compound, space group, functional, formation energy from the elements [eV per atom]
Co1 Pd5 Si2, P-4, r2SCAN, -0.5
Ga1 Nb1 O6 W1, P4/nmm, r2SCAN, -2.2
As2 Fe2 N6 Nb2 S1 Sr3 Y2, I4/mmm, r2SCAN, -1.4
Bi3NiO6, P21/c, r²SCAN+U+rVV10, -1.2
As1 Bi1 Fe2 O6, Cmc21, r²SCAN+U, -1.5
La2 Sb1 Te2, Ibam, r²SCAN+rVV10, -1.6
O7 Ru2 W1, P-1, r²SCAN+rVV10, -1.6
TiNb2Fe2Ru2Ga, P-4m2, PBEsol, -0.3